First-principles data

PaFeH5 (Immm) / r2SCAN / volume: 7.7 Å³/atom
Ni₂VTe₂Se (P2₁/m, #11) / r²SCAN+rVV10 / volume: 21.3 Å³/atom